1. Al4AsP3 (space group P-43m): PBEsol orientationally averaged effective hole mass (harmonic average) 0.321 m₀, Voigt–Reuss–Hill shear modulus 44.17 GPa, modulus of elasticity (Hill average) 112.6 GPa, maximum zone-centre vibrational frequency of the computational cell 423.1 cm^-1, mixing enthalpy with respect to F-43m AlAs and F-43m AlP 5.261 meV/atom, VRH Poisson's ratio 0.274
2. Sn3S2Se4 (space group Cm), sheet, 2 layers: HSE06@PBE (remark: doubtful) E_vac − E_CBM 4.96 eV
3. Zn2Al3 (space group Immm): PET-MAD-S 1.6 (machine-learned potential) average volume per atom 15.6 Å^3/atom
4. AlGaMgO4 (space group R3m), (11-20) surface plane, 7.9 Å film: CHGNet 0.3.0 (machine-learned potential) specific surface energy 0.74 J/m2